First-principles data

1. silicon nitride (Si$_{3}$N$_{4}$) (P6$_{3}$/m), β-Si$_{3}$N$_{4}$-type lattice, compressed along [2$\bar{1}$$\bar{1}$0], other strains unconstrained: RPBE σ$_{true}$ (compression positive) at compressive strain ε = 12% 30.9 GPa, σ$_{true}$ (compression positive) at compressive strain ε = 13.5% 33.2 GPa, σ$_{true}$ (compression positive) at compressive strain ε = 14% 33.5 GPa
2. alumina (Al$_{2}$O$_{3}$) (R$\bar{3}$c), corundum structure, uniaxial compression along [0001], all other stress components relaxed: RPBE σ$_{true}$ (compression positive) at compressive strain ε = 12% 50.2 GPa, σ$_{true}$ (compression positive) at compressive strain ε = 14% 58.8 GPa, σ$_{true}$ (compression positive) at compressive strain ε = 16% 67.1 GPa, σ$_{true}$ (compression positive) at compressive strain ε = 18% 75.9 GPa, σ$_{true}$ (compression positive) at compressive strain ε = 20% 84.4 GPa, σ$_{true}$ (compression positive) at compressive strain ε = 22% 93.7 GPa
3. tantalum nitride (TaN) (P$\bar{6}$m2), WC-type, uniaxial compression along [10$\bar{1}$0], other stress components relaxed: DFT-PBEsol σ$_{true}$ (compression positive) at compressive strain ε = 18% 93.7 GPa
4. rhodium (Rh) (Fm$\bar{3}$m), compressed along the [100] axis, cell otherwise free to relax: RPBE σ$_{true}$ (compression positive) at compressive strain ε = 0.8% 2.33 GPa, σ$_{true}$ (compression positive) at compressive strain ε = 2% 5.87 GPa, σ$_{true}$ (compression positive) at compressive strain ε = 4% 11.7 GPa, σ$_{true}$ (compression positive) at compressive strain ε = 6% 17.2 GPa, σ$_{true}$ (compression positive) at compressive strain ε = 8% 22.2 GPa, σ$_{true}$ (compression positive) at compressive strain ε = 10% 26.2 GPa
5. LiTaO3 (R3c), LiNbO3-type structure, in compression along [10-10], other stresses relaxed: DFT-r2SCAN σ$_{true}$ (compression positive) at compressive strain ε = 0.8% 1.78 GPa, σ$_{true}$ (compression positive) at compressive strain ε = 2% 4.54 GPa, σ$_{true}$ (compression positive) at compressive strain ε = 4% 9.38 GPa, σ$_{true}$ (compression positive) at compressive strain ε = 6% 14.5 GPa, σ$_{true}$ (compression positive) at compressive strain ε = 8% 19.7 GPa, σ$_{true}$ (compression positive) at compressive strain ε = 10% 25.2 GPa
6. germanium (Ge) (Fd$\bar{3}$m), compressed along the [100] axis, cell otherwise free to relax: DFT-PBEsol σ$_{true}$ (compression positive) at compressive strain ε = 0.8% 0.73 GPa, σ$_{true}$ (compression positive) at compressive strain ε = 2% 1.77 GPa, σ$_{true}$ (compression positive) at compressive strain ε = 4% 3.43 GPa, σ$_{true}$ (compression positive) at compressive strain ε = 6% 4.85 GPa, σ$_{true}$ (compression positive) at compressive strain ε = 8% 5.97 GPa, σ$_{true}$ (compression positive) at compressive strain ε = 10% 6.69 GPa
7. nickel monoaluminide (NiAl) (Pm$\bar{3}$m), compressed along the [110] axis, cell otherwise free to relax: DFT-r2SCAN σ$_{true}$ (compression positive) at compressive strain ε = 12% 17.0 GPa, σ$_{true}$ (compression positive) at compressive strain ε = 14% 16.4 GPa
8. aluminum (Al) (Fm$\bar{3}$m), compressed along the [110] axis, cell otherwise free to relax: DFT-PBEsol (remark: past the peak, where the crystal may have given way; past the first instability in r2SCAN) σ$_{true}$ (compression positive) at compressive strain ε = 26% 116.0 GPa
9. aluminum nitride (AlN) (P6$_{3}$mc), wurtzite phase, under uniaxial compressive stress in the [2$\bar{1}$$\bar{1}$0] direction: DFT-PBEsol (remark: past the first instability in r2SCAN) σ$_{true}$ (compression positive) at compressive strain ε = 27.6% 213.5 GPa, σ$_{true}$ (compression positive) at compressive strain ε = 28% 211.5 GPa, σ$_{true}$ (compression positive) at compressive strain ε = 28.5% 211.2 GPa, σ$_{true}$ (compression positive) at compressive strain ε = 29% 203.1 GPa, σ$_{true}$ (compression positive) at compressive strain ε = 30% 184.7 GPa
10. Cu (Fm-3m), in compression along [111], other stresses relaxed: DFT-r2SCAN σ$_{true}$ (compression positive) at compressive strain ε = 12% 26.9 GPa
11. tungsten (W) (Im$\bar{3}$m), compressed along the [111] axis, cell otherwise free to relax: DFT-r2SCAN (remark: past the first instability in r2SCAN) σ$_{true}$ (compression positive) at compressive strain ε = 30% 536.4 GPa
12. tantalum (Ta) (Im$\bar{3}$m), compressed along the [110] axis, cell otherwise free to relax: DFT-r2SCAN σ$_{true}$ (compression positive) at compressive strain ε = 11.2% 12.9 GPa, σ$_{true}$ (compression positive) at compressive strain ε = 12% 12.8 GPa, σ$_{true}$ (compression positive) at compressive strain ε = 12.5% 12.3 GPa, σ$_{true}$ (compression positive) at compressive strain ε = 13% 11.7 GPa, σ$_{true}$ (compression positive) at compressive strain ε = 14% 9.64 GPa
13. titanium disilicide (TiSi$_{2}$) (Fddd), C54 structure, axes b < a < c, in compression along [010], other stresses relaxed: DFT-r2SCAN σ$_{true}$ (compression positive) at compressive strain ε = 12% 49.3 GPa
14. LiNbO3 (R3c), LiNbO3-type structure, in compression along [0001], other stresses relaxed: RPBE (remark: past the first instability in r2SCAN) σ$_{true}$ (compression positive) at compressive strain ε = 18% 34.9 GPa, σ$_{true}$ (compression positive) at compressive strain ε = 20% 39.2 GPa, σ$_{true}$ (compression positive) at compressive strain ε = 22% 43.4 GPa, σ$_{true}$ (compression positive) at compressive strain ε = 24% 47.7 GPa, σ$_{true}$ (compression positive) at compressive strain ε = 26% 51.5 GPa, σ$_{true}$ (compression positive) at compressive strain ε = 28% 55.1 GPa
15. HfO2 (P21/c), baddeleyite structure, axes a < b < c, β = 100°, in compression along [001], other stresses relaxed: DFT-PBEsol (remark: the structure may change to another form before the highest stress; past the first instability in r2SCAN) σ$_{true}$ (compression positive) at compressive strain ε = 28% 78.0 GPa, σ$_{true}$ (compression positive) at compressive strain ε = 30% 85.0 GPa
16. nickel monosilicide (NiSi) (Pnma), structure type: MnP, cell edges: b < a < c, loading: [100] compression, stress state: uniaxial: RPBE (remark: not well converged with the k-mesh, so an early peak may not be real) σ$_{true}$ (compression positive) at compressive strain ε = 12% 26.5 GPa, σ$_{true}$ (compression positive) at compressive strain ε = 14% 32.2 GPa, σ$_{true}$ (compression positive) at compressive strain ε = 15% 35.4 GPa, σ$_{true}$ (compression positive) at compressive strain ε = 16% 38.4 GPa, σ$_{true}$ (compression positive) at compressive strain ε = 16.5% 38.6 GPa, σ$_{true}$ (compression positive) at compressive strain ε = 16.8% 38.5 GPa
17. titanium nitride (TiN) (Fm$\bar{3}$m), compressed along the [110] axis, cell otherwise free to relax: RPBE σ$_{true}$ (compression positive) at compressive strain ε = 0.8% 3.48 GPa, σ$_{true}$ (compression positive) at compressive strain ε = 2% 8.95 GPa, σ$_{true}$ (compression positive) at compressive strain ε = 4% 18.5 GPa, σ$_{true}$ (compression positive) at compressive strain ε = 6% 28.6 GPa, σ$_{true}$ (compression positive) at compressive strain ε = 8% 40.0 GPa, σ$_{true}$ (compression positive) at compressive strain ε = 10% 53.1 GPa
18. Ru (P63/mmc), in compression along [10-10], other stresses relaxed: DFT-PBEsol (remark: past the first instability in r2SCAN) σ$_{true}$ (compression positive) at compressive strain ε = 11.5% 68.8 GPa, σ$_{true}$ (compression positive) at compressive strain ε = 12% 69.2 GPa, σ$_{true}$ (compression positive) at compressive strain ε = 12.5% 66.7 GPa, σ$_{true}$ (compression positive) at compressive strain ε = 12.8% 66.4 GPa
19. gallium arsenide (GaAs) (F$\bar{4}$3m), compressed along the [110] axis, cell otherwise free to relax: RPBE σ$_{true}$ (compression positive) at compressive strain ε = 12% 15.7 GPa, σ$_{true}$ (compression positive) at compressive strain ε = 14% 18.3 GPa
20. gallium oxide (Ga$_{2}$O$_{3}$) (C2/m), β-gallia structure, lattice parameters b < c < a, monoclinic angle 104°, compressed in the [010] direction with transverse and shear stresses relaxed: DFT-PBEsol σ$_{true}$ (compression positive) at compressive strain ε = 0.8% 2.13 GPa, σ$_{true}$ (compression positive) at compressive strain ε = 2% 5.53 GPa, σ$_{true}$ (compression positive) at compressive strain ε = 4% 11.7 GPa, σ$_{true}$ (compression positive) at compressive strain ε = 6% 18.5 GPa, σ$_{true}$ (compression positive) at compressive strain ε = 8% 26.1 GPa, σ$_{true}$ (compression positive) at compressive strain ε = 10% 34.4 GPa
21. ruthenium aluminide (RuAl) (Pm$\bar{3}$m), compressed along the [100] axis, cell otherwise free to relax: DFT-r2SCAN (remark: past the first instability in r2SCAN) σ$_{true}$ (compression positive) at compressive strain ε = 18% 83.5 GPa, σ$_{true}$ (compression positive) at compressive strain ε = 19% 84.8 GPa
22. indium phosphide (InP) (F$\bar{4}$3m), compressed along the [111] axis, cell otherwise free to relax: DFT-PBEsol σ$_{true}$ (compression positive) at compressive strain ε = 0.8% 0.85 GPa, σ$_{true}$ (compression positive) at compressive strain ε = 2% 2.12 GPa, σ$_{true}$ (compression positive) at compressive strain ε = 4% 4.22 GPa, σ$_{true}$ (compression positive) at compressive strain ε = 6% 6.21 GPa, σ$_{true}$ (compression positive) at compressive strain ε = 8% 8.13 GPa, σ$_{true}$ (compression positive) at compressive strain ε = 10% 9.91 GPa
23. molybdenum (Mo) (Im$\bar{3}$m), compressed along the [100] axis, cell otherwise free to relax: DFT-r2SCAN σ$_{true}$ (compression positive) at compressive strain ε = 10.5% 41.4 GPa, σ$_{true}$ (compression positive) at compressive strain ε = 12% 39.8 GPa
24. SiO2 (P3121), α-quartz structure, in compression along [0001], other stresses relaxed: DFT-PBEsol (remark: past the first instability in r2SCAN) σ$_{true}$ (compression positive) at compressive strain ε = 26% 14.0 GPa